Simulation summary

r2SCAN gives La3Rh2Au4 (space group C2/m) a DOS at E_F with SOC of 0.47 per eV per atom.
r2SCAN gives tetragonal Ba2Pt4Ga3Bi (space group P-4m2) a DOS at E_F with SOC of 0.42 per eV per atom.
r2SCAN+rVV10 predicts that monoclinic CuTeSe2 (space group Cm) has a DOS at E_F with SOC of 0.29 per eV per atom.
r2SCAN gives monoclinic CsPt2B2 (space group C2/m) a DOS at E_F with SOC of 0.19 per eV per atom.
r2SCAN predicts that monoclinic Pd2Au5Zn5 (space group C2/m) has a DOS at E_F with SOC of 0.31 per eV per atom.
r2SCAN predicts that orthorhombic YPt2Cu3 (space group Imm2) has a DOS at E_F with SOC of 0.22 per eV per atom and an atomisation energy per atom including spin-orbit effects of 4.91 eV/atom.
r2SCAN+U predicts that orthorhombic MnIrO4 (space group Pnc2) has a DOS at E_F with SOC of 0.36 per eV per atom.
r2SCAN predicts that tetragonal Sc2Pt2Zn (space group P4/mbm) has a DOS at E_F with SOC of 0.65 per eV per atom and an atomisation energy per atom including spin-orbit effects of 4.96 eV/atom.
r2SCAN gives rhombohedral Li3InU3Se8 (space group R-3m) a DOS at E_F with SOC of 0.26 per eV per atom.
r2SCAN predicts that Pt2CuSn (space group I4/mmm) has a DOS at E_F with SOC of 0.26 per eV per atom.
r2SCAN+rVV10 predicts that tetragonal Ba4GeSb4 (space group P42/nmc) has a DOS at E_F with SOC of 0.05 per eV per atom.
r2SCAN predicts that tetragonal SrInSn2 (space group P4/mmm) has a DOS at E_F with SOC of 0.46 per eV per atom.
r2SCAN gives Sc2Mg3Hf2 (space group Cmmm) a DOS at E_F with SOC of 0.84 per eV per atom and an atomisation energy per atom including spin-orbit effects of 3.56 eV/atom.
r2SCAN+rVV10 predicts that AuSn3Se4 (space group I4/mmm) has a DOS at E_F with SOC of 0.31 per eV per atom.
r2SCAN predicts that tetragonal SrTiPt (space group P4/nmm) has a DOS at E_F with SOC of 0.96 per eV per atom.
r2SCAN predicts that orthorhombic Hf4Ni3Pt (space group Pmm2) has a DOS at E_F with SOC of 0.55 per eV per atom and an atomisation energy per atom including spin-orbit effects of 6.04 eV/atom.